GaN, H_i-Si_Ga complex, in its lowest form at each charge / HSE06 (remark: the pair may not be bound; not checked against measurements) / lowest diagonal component of the elastic dipole tensor in its principal axes, for charge state +2 and a Fermi level at the valence band edge (positive if it swells the crystal) 1.4 eV / middle eigenvalue of the elastic dipole tensor, charge state +2, EF at the valence band maximum (positive for lattice expansion) 3.3 eV / largest principal value of the elastic dipole tensor in charge state +2 with the Fermi level at the VBM (positive for lattice expansion) 5.6 eV
the gas-phase reaction BH2(OiPr) → BH2 + OiPr / a collision-limit estimate on CCSD(T)//PBE0-D3(BJ) (remark: not checked against measurements) / upper bound on log10(k∞/s⁻¹) at 200 °C -46.6 / upper bound on log10(k∞/s⁻¹) at 300 °C -35.2 / upper bound on log10(k∞/s⁻¹) at 400 °C -27.1
gas-phase electron-impact dissociative ionization e + TiOF → TiF⁺ + O + 2e / ωB97M-V//ωB97X-D3(BJ) (remark: not checked against measurements; unsure, as CCSD(T) disagrees) / minimum energy thermochemically required for the reaction at 0 K 13.53 eV
β-Si3N4(0001) with 6.0 × 10¹⁴ OH/cm² and 6.0 × 10¹⁴ NH/cm², etch step (*N)SiF3 + HF(g) + HF(g) → *NH + HF(g) + SiF4(g) (HF breaking the last Si-N back bond, with a second HF as the proton's relay; once the site has reacted with 2 HF), 1.50 nm² cell / r2SCAN+rVV10 (remark: the product has a lower form; the surface is metastable, as it has a lower form) / change in outward dipole moment per cell after the reaction step and removal of any gaseous product, relative to the surface before the step 0.25 e Å
amorphous HfO2 on amorphous SiO2, O atom (bonded to 3 Hf at 2.00 to 2.65 Å; 3.8 Å from the defect's centre; 4.2 Å into the amorphous HfO2 from the interface) at a regular Hf atom (as a self-trapping site) (charge -2; 2.0 Å into the amorphous HfO2 from the interface) in a stack / PBEsol ΔSCF on HSE06 geometries (remark: atoms' shifts narrowly missed their lab check; one small model of the interface; includes a wider rearrangement of the stack) / ΔEB(O 1s) relative to the same atom in the defect-free system -0.64 eV / initial-state component of the O 1s CLS vs. the same atom in the defect-free cell -0.60 eV / screening part of the defect-induced O 1s core-level shift (same atom, with vs. without the defect) -0.04 eV
amorphous In-Ga-Zn-O (In:Ga:Zn = 4:1:1), O atom (neighbours In at 2.10 Å (which has 6 O), In at 2.11 Å (5 O), Zn at 2.14 Å (4 O), In at 2.18 Å (4 O); 2.7 Å from the defect) at an O vacancy (charge 0; the missing O was bonded to 3 In and 1 Zn; nearest metals Zn at 1.9 Å, In at 2.0 Å, In at 2.1 Å, In at 2.3 Å and In at 3.7 Å) / r²SCAN (remark: such values missed their lab check; a learned potential made the glass; it may ionize in a larger cell) / NQCC C_Q for ¹⁷O 4.11 MHz / EFG asymmetry parameter η 0.83
cation–anion co-doped tetragonal HfO2 (P42/nmc) with Y on 12.5% of cation sites and F on 6.25% of anion sites, stress-free, one quasi-random Hf28Y4O60F4 cell / HSE06 (remark: the same calculation in r2SCAN+rVV10 missed its lab check; the tetragonal cell is distorted, and is tetragonal only on average; linear only in small fields) / direction-averaged clamped-strain static permittivity 42.9 / smallest principal component of the clamped static dielectric tensor 21.4 / intermediate principal static dielectric constant at constant strain 28.5 / ε_max^S (static, largest principal value) 78.7
α-Ga2O3, point defect As_Ga, neutral, 1e20 defects/cm³, averaged over directions / r2SCAN + T-matrix and Boltzmann transport (remark: this method missed its lab check; may not be converged in the phonon mesh) / lattice thermal conductivity suppression (1 − κL/κL,0) at room temperature 14 % / extra thermal resistivity at room temperature 10 m K/kW
hexagonal AlN (No. 186), wurtzite structure, in shear on (10-10) along [-12-10], other stresses relaxed / r²SCAN / E_strain at shear strain γ = 21% 164.0 meV atom⁻¹ / E_strain at shear strain γ = 22.8% 187.2 meV atom⁻¹ / E_strain at shear strain γ = 24.5% 209.5 meV atom⁻¹ / E_strain at shear strain γ = 26.2% 231.7 meV atom⁻¹ / E_strain at shear strain γ = 28% 253.0 meV atom⁻¹
gas-phase dissociative ionization e⁻ + Hf(NMe2)2(OiPr) → Hf(NMe2)2 + OiPr⁺ (rearranged) + 2 e⁻ / ωB97M-V//ωB97X-D3(BJ) (remark: not checked against measurements) / minimum energy thermochemically required for the reaction at 0 K 10.51 eV
Si, Al_i diffusion, path: the lowest for long-range travel, charge +1 / PBEsol / migration energy barrier 1.16 eV
cubic Ge (No. 227), glide on (111) with slip vector 1/2[1-10], in the shuffle set, under 2% compressive biaxial strain in the plane / LDA on r2SCAN geometries (remark: not checked against measurements) / unstable SFE with both in-plane and out-of-plane relaxation 1046 mJ/m²
a-SiO2 with 4.1 surface OH sites per nm², band of the rock of CH3 bonded to N (mixed with the symmetric N-C stretch of CH3 bonded to N; Si-N stretch of N bonded to two C and Si; the 5th highest in wavenumber of 6 such; one mode per cell) at the reacting site after the step O-H* + SiMe2(NMe2)2 → O-SiMe(NMe2)2* + CH4, 1.5 nm² cell / r2SCAN+rVV10 (remark: one small patch, and a learned potential made the glass; the product may have lower forms) / participation of the named motion in the band 41 %
dissociative electron capture by gaseous Mo(C2H4)(CO)3 to form the Mo(CO)3⁻ anion and neutral C2H4 / r2SCAN-D4//ωB97X-D3(BJ) (remark: not checked against measurements) / minimum energy thermochemically required for the reaction at 0 K -0.01 eV
the 180° domain wall on (10-10) in wurtzite MgTe, the zigzag inversion boundary IDB*, at -3% biaxial strain across the polar axis / r²SCAN (remark: not checked against measurements) / areal energy density of the domain wall 83.6 mJ/m² / Ea for one-step motion of the whole domain wall, per unit area 205.2 mJ/m² / ΔP across the domain wall 95.0 μC/cm²
isolated neutral Zn–Se atom pair, lowest electronic state found, head-on collision, by centre-of-mass energy / scalar-relativistic PBE0 (remark: not checked against measurements) / distance of closest approach at 1 eV 1.762 Å / distance of closest approach at 3 eV 1.660 Å / distance of closest approach at 10 eV 1.477 Å / distance of closest approach at 30 eV 1.258 Å / distance of closest approach at 100 eV 1.005 Å / distance of closest approach at 300 eV 0.798 Å
an O vacancy holding one H in amorphous In-Ga oxide (In:Ga = 1:1), charge +1, with H bonded to Ga at 1.65 Å, In at 2.12 Å, and 2.45 Å from the nearest O / r²SCAN (remark: a learned potential made the glass; this method's wavenumbers just missed their lab check) / highest hydrogen mode frequency, harmonic 1609 1/cm / net charge on H by Bader partitioning -0.48 e
ZnO, point defect N_O, charge -1, C3v symmetry, local vibrational mode: the 2nd highest of 3, mainly a stretch of Zn-N / r²SCAN / KE(defect N)/KE(mode) 0.81 / fraction of the mode's kinetic energy on a Zn atom 1.92 Å from the defect's N atom 0.06 / angle between the c axis and the displacement of the defect N atom 4 degrees
the reaction RhO(Cp)* → RhO* + (Cp)* on Rh(211) / harmonic transition-state theory on RPBE//rev-vdW-DF2 (remark: a bond is so stretched that an adsorbate may be little more than its pieces; the saddle has no imaginary mode on a rigid slab) / 200 °C forward rate constant, log10(k/s⁻¹) 11.2 / 300 °C forward rate constant, log10(k/s⁻¹) 11.5 / 400 °C forward rate constant, log10(k/s⁻¹) 11.8
gaseous Sn(CH2Ph)Cl3, name: (benzyl)trichlorotin / ωB97X-D3(BJ) / r(Sn-C) (center to ligand) 2.118 Å / r(Sn-Cl) (center to ligand) 2.301 Å / C-Sn-Cl bond angle (min.) 111 degrees / largest C–Sn–Cl bond angle 113 degrees / Cl–Sn–Cl angle 107 degrees
gaseous zirconium tetrabromide (ZrBr4), Br atom (bonded to Zr; one of 4 alike), isolated molecule / r2SCAN ΔSCF on r2SCAN+rVV10 geometries (remark: its lab check passed, but lacked some of these elements) / vacuum-referenced Br 3d5/2 core-level binding energy calibrated against one experimental peak 76.07 eV / Br 3d5/2 binding energy shift relative to Br bonded to H in gas-phase HBr -1.29 eV / initial-state term of ΔEB(Br 3d5/2) relative to Br attached to H in HBr gas 0.09 eV / final-state contribution to the Br 3d5/2 core-level shift relative to Br bonded to H in gas-phase HBr -1.38 eV
gaseous Si(OH)3(OMe), name: trihydroxy(methoxy)silane / ωB97X-D3(BJ) / q_Hirshfeld(Si) 0.57 e / q_Hirshfeld per OH ligand -0.14 e / total Hirshfeld charge of the OCH₃ ligand -0.15 e
the reaction Ru(dmbd)(CO)3* → Ru(dmbd)(CO)2* + CO* on Ru(0001) precovered with 7.5 H per nm², 1.59 nm² cell, dmbd: 2,3-dimethylbutadiene / r2SCAN+rVV10//rev-vdW-DF2 (remark: the same calculation in rev-vdW-DF2 missed its lab check on clean surfaces' barriers; a ligand is bound by another atom than usual) / activation barrier relative to the adsorbed reactant 0.32 eV
clean copper (111) surface, reaction [CH3S]* + Ru(tmm)(CO)3 → [CH3S]Ru(tmm)(CO)2* + CO (Ru(tmm)(CO)3 = tricarbonyl(trimethylenemethane)ruthenium) at a full inhibitor layer of methanethiol (bound by MeSH → CH3S* + ½ H2; 6.1 per nm²), less one molecule per cell,, 1.48 nm² cell / r2SCAN+rVV10 (remark: not checked against measurements) / E(adsorbed products) − E(separated reactants) -0.25 eV
clean Si0.25Ge0.75(001)-2×1, band of the Si-H stretch of SiH bonded to two Ge and Si (one mode per cell) at the reacting site after the step Si2H6(g) → Si2H5* + H* (at the two atoms of one dimer (bare Si and bare Si)), 2.5 nm² cell / PBEsol (remark: not checked against measurements; the product may have lower forms) / infrared intensity per cell for polarization perpendicular to the surface 8.8 km/mol
initially bare monoclinic ZrO2(-111), after replacing 10.5 O per nm² by 2 F each, reaction O(surface) + 2 HF(g) → 2 F(surface) + H2O(g), 1.33 nm² cell / HSE06//r2SCAN+rVV10 (remark: not checked against measurements; a rebuilt layer, which a real surface needn't reach) / mean differential reaction energy over the range from zero to this coverage -1.43 eV / mean energy change of the reaction on going from 6.8 nm⁻² to this coverage -1.07 eV
TiN(111), with a full layer of O in the places of the next N, and H on one O in three versus amorphous SiO2 with 4.1 OH per nm², initial uptake of Mo(CO)6 with no inhibitor, precursor at 10 Pa / transition-state theory on rev-vdW-DF2//r2SCAN+rVV10 (no better than guessing on published processes) (remark: this method missed its lab check on sticking probabilities; first steps on ideal surfaces, not a film's selectivity; one patch of a glass that a learned potential made; the slab has a lower form; this approach missed its lab check on selectivity; uptake on oxidised TiN may be too low) / log₁₀ of the uptake-rate ratio of oxidized TiN to SiO2 at 150 °C -4.0 / log₁₀ of the uptake-rate ratio of oxidized TiN to SiO2 at 250 °C -3.1 / log₁₀ of the uptake-rate ratio of oxidized TiN to SiO2 at 350 °C -2.5
V_O defect in the vicinity of the polar-face 4H-SiC/nitrided SiO2 interface, 0.9 Å into the amorphous SiO2 from interface 1, the Si face, (0001), of 4H-SiC against nitrided SiO2, at a site bonded to 2 Si / HSE06 (remark: one site in one model; a metastable level; this method missed its lab check; includes rebonding) / vertical transition level for charge +1 to 0 above the VBM of 4H-SiC 1.35 eV / Franck-Condon shift in the final state of the +1 → 0 charge transition 1.31 eV / offset ΔQ of the potential energy minima in the configuration coordinate diagram, +1/0 2.7 amu^½ Å
gas-phase dissociative ionization e⁻ + Al(nPr)Cl2 → Al(nPr)Cl + Cl⁺ + 2 e⁻ / PBE0-D3(BJ)//ωB97X-D3(BJ) (remark: not checked against measurements) / minimum energy thermochemically required for the reaction at 0 K 17.93 eV
polar Pca2₁ Hf0.5Zr0.5O2 with cation-site fractions of 3.12% Gd and 3.12% Ta, stress-free, one quasi-random Hf15Zr15GdTaO64 cell / r²SCAN (remark: not checked against measurements; 4f levels left out) / computed band gap (counting any defect levels) 4.21 eV
freestanding Hf0.5Zr0.5O2 membrane with (100) faces and 6 cation layers, derived from the antipolar orthorhombic Pbca polymorph, indexed on a 10.0 × 5.2 × 5.1 Å cell, Hf and Zr in alternate planes, 1×2 cell, bare / r2SCAN+rVV10 (remark: not checked against measurements) / average surface M–O_2c bond length 1.98 Å / average q_Bader of surface O bound to 2 cations -1.23 e / average surface M–O_4c bond length 2.22 Å / average q_Bader of surface O bound to 4 cations -1.37 e
SiCl2I(ads) on CoSi2(111) with Si termination / rev-vdW-DF2 / smallest bond length between Si of the adsorbate and Co of the surface 2.28 Å / adsorbate Cl–Si bond length 2.10 Å / adsorbate Si–I bond length 2.53 Å